At the DFT (r2SCAN) level, triclinic ScTaNb4 (#2) shows a B0 of 141 GPa.
According to DFT (r2SCAN), hexagonal La5Pb3 (#193) has a B0 of 46 GPa.
At the DFT (r2SCAN) level, cubic Ca11Ga7 (#225) shows a B0 of 36 GPa.
According to DFT (r2SCAN), rhombohedral Ca3LaPt8 (#160) has a B0 of 149 GPa.
According to DFT (r2SCAN), orthorhombic BaY2ZnO5 (#62) has a B0 of 138 GPa.
According to DFT (r2SCAN), tetragonal CrCoPt2 (#123) has a B0 of 198 GPa.
According to r²SCAN+rVV10, rhombohedral MgIn4SnSe8 (#160) has a B0 of 56 GPa.
At the r²SCAN+rVV10 level, orthorhombic SrCuCrTe3 (#63) shows a B0 of 48 GPa.
According to DFT (r2SCAN), Fe2As3S (Pm) has a B0 of 120 GPa.
At the DFT (r2SCAN) level, rutile SnO2 (P42/mnm) shows a B0 of 207 GPa. Experiment gives it a bulk modulus of 212.3 GPa (rutile).
At the DFT (r2SCAN) level, monoclinic Hf2PtAu (#11) shows a B0 of 173 GPa.
According to DFT (r2SCAN), orthorhombic V4AlC2 (#63) has a B0 of 213 GPa.
According to DFT (r2SCAN), monoclinic AgAuSe2 (#12) has a B0 of 34 GPa.
At the DFT (r2SCAN) level, Ba5LaIn6 (Immm) shows a B0 of 29 GPa.
According to DFT (r2SCAN), orthorhombic La2Ga2Si (#63) has a B0 of 71 GPa.
At the DFT (r2SCAN) level, Mn5Si3-type Y5Si3 shows a B0 of 75 GPa.